Computed values

According to the study of adsorption in BEEF-vdW (on RPBE's structures), the (130) surface of Zr3CAs (space group Cmcm) has a BEEF-vdW ensemble uncertainty in the H adsorption energy of 0.09 eV. At the the study of adsorption in BEEF-vdW (on RPBE's structures) level, a Co1 Cu1 Zr4(211) slab (space group #97) (slab: large) shows a BEEF-vdW ensemble uncertainty in the H adsorption energy of 0.08 eV. According to the study of adsorption in BEEF-vdW (on RPBE's structures), a Ni1 Rh1 Y3(100) slab (space group #11) has a BEEF-vdW ensemble uncertainty in the H adsorption energy of 0.13 eV, a Bayesian error estimate for the CO adsorption energy (BEEF-vdW) of 0.42 eV and a Bayesian error estimate (BEEF-vdW) for the difference in hydrogen and CO adsorption energies of 0.35 eV. At the the study of adsorption in BEEF-vdW (on RPBE's structures) level, a Bi1 Cu3 S4(010) slab (space group #31) shows a BEEF-vdW ensemble uncertainty in the H adsorption energy of 0.13 eV, a Bayesian error estimate for the CH3 adsorption energy (BEEF-vdW) of 0.15 eV and a Bayesian error estimate (BEEF-vdW) for the difference in hydrogen and CH3 adsorption energies of 0.05 eV. At the the study of adsorption in BEEF-vdW (on RPBE's structures) level, the (100) surface of rock-salt NbC (space group Fm-3m) shows a BEEF-vdW ensemble uncertainty in the H adsorption energy of 0.09 eV, a BEEF-vdW ensemble uncertainty in the N adsorption energy of 0.12 eV and a BEEF-vdW ensemble uncertainty in the adsorption energy difference between H and N of 0.07 eV. At the the study of adsorption in BEEF-vdW (on RPBE's structures) level, a (100) slab of kingstonite (Rh3S4) (space group #12) shows a BEEF-vdW ensemble uncertainty in the H adsorption energy of 0.07 eV, a Bayesian error estimate for the CO adsorption energy (BEEF-vdW) of 0.15 eV and a Bayesian error estimate (BEEF-vdW) for the difference in hydrogen and CO adsorption energies of 0.15 eV. According to the study of adsorption in BEEF-vdW (on RPBE's structures), a Cu1 Nb4 Si1(100) slab (space group #124) has a BEEF-vdW ensemble uncertainty in the H adsorption energy of 0.06 eV. At the the study of adsorption in BEEF-vdW (on RPBE's structures) level, a B4 Co3 Fe1(012) slab (space group #6) shows a BEEF-vdW ensemble uncertainty in the H adsorption energy of 0.06 eV, a Bayesian error estimate for the CO adsorption energy (BEEF-vdW) of 0.13 eV and a Bayesian error estimate (BEEF-vdW) for the difference in hydrogen and CO adsorption energies of 0.13 eV. According to the study of adsorption in BEEF-vdW (on RPBE's structures), a Rh3 Sn7(111) slab (space group #229) (slab: large) has a BEEF-vdW ensemble uncertainty in the H adsorption energy of 0.12 eV, a Bayesian error estimate for the CO adsorption energy (BEEF-vdW) of 0.11 eV and a Bayesian error estimate (BEEF-vdW) for the difference in hydrogen and CO adsorption energies of 0.09 eV. According to the study of adsorption in BEEF-vdW (on RPBE's structures), an Au2 Ga1 Zr1(110) slab (space group #225) (slab: large) has a BEEF-vdW ensemble uncertainty in the H adsorption energy of 0.25 eV. According to the study of adsorption in BEEF-vdW (on RPBE's structures), the (20-1) surface of Pd5Bi2 (space group C2/m) (slab: large) has a BEEF-vdW ensemble uncertainty in the H adsorption energy of 0.11 eV, a BEEF-vdW ensemble uncertainty in the O adsorption energy of 0.24 eV and a BEEF-vdW ensemble uncertainty in the adsorption energy difference between H and O of 0.25 eV. According to the study of adsorption in BEEF-vdW (on RPBE's structures), an Au4 Bi12 Cs1(100) slab (space group #204) has a BEEF-vdW ensemble uncertainty in the H adsorption energy of 0.09 eV, a Bayesian error estimate for the CO adsorption energy (BEEF-vdW) of 0.13 eV and a Bayesian error estimate (BEEF-vdW) for the difference in hydrogen and CO adsorption energies of 0.12 eV.